one Sr atom on a substrate-free InSe single layer with an isolated Se vacancy in the uppermost Se plane / RPBE on r2SCAN+rVV10 geometries (remark: not checked against measurements; a trap on the path costs more to leave; leaving the opening costs more) / barrier to pass through the sheet from where it lands (from above): 1.01 eV / barrier to pass through the sheet from where it lands (from below): 1.68 eV
wurtzite-type GaN with zinc substituted on 12.5% and germanium on 12.5% of the cation sites, fully relaxed Ga36Zn6Ge6N48 supercell, one special quasi-random structure / HSE06 on r2SCAN+rVV10 geometries (remark: this method missed its lab check) / calculated band gap (counting any defect levels): 2.25 eV
amorphous InZnO_x (In/Zn = 1/3), Zn atom (bonded to 4 O; 2.75 Å from the defect) at interstitial H (charge -1; as a hydroxyl; nearest metals Zn at 2.3 Å, Zn at 2.4 Å, Zn at 2.4 Å, In at 2.7 Å and Zn at 2.8 Å) / LAK on r2SCAN geometries (remark: such values missed their lab check; a learned potential made the glass; it may ionize in a larger cell; metals trap two of the electrons, and in HSE06 such forms are almost never as stable as charge +1; includes a lasting rearrangement of the glass) / quadrupole coupling C_Q of ⁶⁷Zn: -7.3 MHz
zircon-type hafnium(IV) silicate, yttrium incorporated on the hafnium sublattice adjacent to hydrogen at an interstitial site, lowest-energy structure taken separately for each charge / DD-r2SCAN (remark: not checked against measurements) / lowest principal value of the elastic dipole (positive if it expands the crystal) (charge 0): 12.4 eV / middle principal value of the elastic dipole (positive if it expands the crystal) (charge 0): 15.0 eV / highest principal value of the elastic dipole (positive if it expands the crystal) (charge 0): 17.3 eV
bare (1-102) surface of α-Al2O3, ordered monolayer of the phosphonic acid C10H6F17O3P (R-PO(OH)2 → RPO3H* + H*, R = 1H,1H,2H,2H-perfluorodecyl, H* on a surface anion), areal density 3.08 nm⁻², 3-molecule supercell / r2SCAN+rVV10 on rev-vdW-DF2 geometries (remark: not checked against measurements; protons moved, so the layer isn't quite the equation's product) / reaction energy per molecule (from the uncoated surface and the gas, negative if favourable): -5.12 eV
Mo(110) (clean), band of the antisymmetric deformation of CH3 bonded to C (one mode per cell) at the reacting site before the step Et* → CH2=CH2* + H* (earlier: Et is adsorbed alone), cell area 1.1 nm² / r2SCAN+rVV10 (remark: not checked against measurements) / infrared intensity (per cell, field normal to the surface): 0.0 km/mol
an O vacancy with added H near the interface of Al2O3 on GaN(0001), 1.1 Å into the amorphous Al2O3 from interface 1, the Ga face, (0001), of GaN against Al2O3 / DFT (r2SCAN) (remark: one site in one model; includes a wider rearrangement of the stack; not checked against measurements) / binding energy (positive if bound) relative to interstitial H 5.1 Å into the amorphous Al2O3 (Fermi level at the CBM of GaN): 0.91 eV
reaction Si3H8* → SiH3SiH2* + SiH3* on Ni/Si-terminated NiSi(111) precovered with 1.9 dmap per nm², 1.54 nm² cell, dmap: 1-dimethylamino-2-propoxide / optB88-vdW//rev-vdW-DF2 (remark: the same calculation in rev-vdW-DF2 missed its lab check on clean surfaces' barriers; the layer has a lower arrangement that the search missed; getting through the layer probably has a higher barrier; only an estimate, as no saddle converged; the clean surface's cell may differ in width) / energy of the transition state less that on the clean surface, both relative to the gas: -0.20 eV
the gas-phase abstraction SiH(CH3)3 + NH2 → Si(CH3)3 + NH3 / ωB97M-V//ωB97X-D3(BJ) / reaction enthalpy at 298 K: -47.3 kJ/mol / Gibbs energy of reaction at 100 °C and 1 bar: -48.6 kJ/mol / Gibbs energy of reaction at 200 °C and 1 bar: -48.7 kJ/mol / Gibbs energy of reaction at 300 °C and 1 bar: -48.8 kJ/mol / Gibbs energy of reaction at 400 °C and 1 bar: -48.7 kJ/mol
amorphous In-Ga-Zn oxide (In:Ga:Zn = 2:3:1), O atom (bonded to 2 In and 1 Ga; 2.81 Å from the defect) at an O vacancy holding one H (charge -1; as H on metal; the missing O was bonded to 2 In, 1 Ga and 1 Zn; nearest metals In at 2.1 Å, Zn at 2.1 Å, Ga at 2.3 Å, In at 2.9 Å and Ga at 3.4 Å) / LAK on r2SCAN geometries (remark: such values missed their lab check; a learned potential made the glass; it may ionize in a larger cell; metals trap two of the electrons, and in HSE06 such forms are almost never as stable as charge +1) / quadrupole coupling C_Q of ¹⁷O: 4.93 MHz
orthorhombic (Pca2_1) Hf0.5Zr0.5O2(001) ferroelectric capacitor with N-terminated WN(0001) electrodes at zero bias, 8 cation planes in the ordered alloy film, lattice mismatch taken up by straining the NiAs-type WN, sharp-interface monodomain model, polarization relative to the cubic fluorite parent / r2SCAN+rVV10 (remark: the same calculation in HSE06 missed its lab check; the electrode is strained by up to 7.2%; the relaxation didn't fully converge; an electrode reconstructed) / electron barrier (interface that the polarization points away from): 1.19 eV / electron barrier (interface that the polarization points toward): 3.14 eV / hole barrier (interface that the polarization points toward): 1.51 eV
amorphous GaZnO_x (Ga/Zn = 1/5), O atom (bonded to 1 Ga and 2 Zn; to 1 Ga and 3 Zn without the defect; 2.61 Å from the defect) at an O vacancy holding one H (charge -1; as H on metal; the missing O was bonded to 1 Ga and 3 Zn; nearest metals Zn at 1.6 Å, Zn at 2.2 Å, Zn at 2.2 Å, Ga at 2.3 Å and Zn at 3.3 Å) / LAK on r2SCAN geometries (remark: such values missed their lab check; a learned potential made the glass; it may ionize in a larger cell; metals trap two of the electrons, and in HSE06 such forms are almost never as stable as charge +1) / quadrupole coupling C_Q of ¹⁷O: 5.40 MHz
acid hydrolysis of the Cd–Se bond in the CdSe cluster model Cd(OH)(H2O)2-SeH by aqueous H3O⁺, microsolvated by 3 additional H2O, c(etchant) = 1 mol/L, bond hydrolysis / ωB97M-V/SMD//B3LYP-D4 (remark: this method missed its lab check; a structure keeps a stray imaginary mode; includes the metal's uptake of water; the metal may hold too few waters) / Gibbs energy of the transition state relative to the separated reactants (2 Cd-O bonds form and Cd-Se breaks, 25 °C): -7.8 kJ/mol
beta-gallia, tungsten incorporated on the gallium sublattice, charge +1, spin 1, on the Ga site with 6 O at a mean 2.00 Å, about C1 symmetry, nucleus: Ga with 4 O at 1.82 to 1.86 Å, 3.41 Å from the atom with the most spin / hybrid DFT (HSE06) (remark: the isotropic part lacks core polarization) / principal ⁶⁹Ga hyperfine value (smallest in size): 31.1 MHz / principal ⁶⁹Ga hyperfine value (middle in size): 31.3 MHz / principal ⁶⁹Ga hyperfine value (largest in size): 36.0 MHz
H_O in a-InYO (In:Y = 5:1), EF at the CBM, chemical potentials referenced to ½O2 and ½H2 / HSE06 (relaxed in HSE06) (remark: a learned potential made the glass; not checked against measurements; some of its traps are shallow in r2SCAN, and may ionise in a larger cell) / standard deviation over sites of the formation energy (charge -1): 0.38 eV
hafnium-doped, cation-deficient AlN, hexagonal BN-like polymorph with planarity enforced, 6.25% dopant and 2.08% compensating vacancies on cation sites, in-plane lattice fixed to that of wurtzite (0001) at 0% biaxial strain, one Al44Hf3N48 special quasirandom structure / HSE06 on r2SCAN+rVV10 geometries (remark: this method missed its lab check) / calculated band gap (counting any defect levels): 3.90 eV